antiperovskite K$_{3}$OI by r2SCAN+rVV10 => net magnetization 0.00 Bohr magnetons per atom
beta-Ca$_{3}$N$_{2}$ by r2SCAN+rVV10 => net magnetization 0.00 Bohr magnetons per atom
Sr(OH)2 [Pnma] by HSE06+D3 => net magnetization 0.00 Bohr magnetons per atom
Ca$_{5}$Sb$_{2}$Te$_{2}$ [Cmce] by r2SCANh => net magnetization 0.00 Bohr magnetons per atom